We ran r2SCAN with HSE06 band edges on a Si vacancy defect (Vac_{Si}) in InSiO3 in P-31m (remark: further charges may be stable) and found that its (+1/0) charge transition level above the VBM is 0.44 eV, its (+1/0) charge transition level below the CBM is 3.91 eV, its (0/-1) charge transition level above the VBM is 0.93 eV, its (0/-1) charge transition level below the CBM is 3.42 eV, its (-1/-2) charge transition level above the VBM is 1.73 eV and its (-1/-2) charge transition level below the CBM is 2.62 eV.
When the (10-10) surface of BaCa2P2 in P-3m1 (ending in half a plane of Ba over CaP, from the bulk band edges) is calculated with r2SCAN+rVV10, the ionisation energy is 3.12 eV.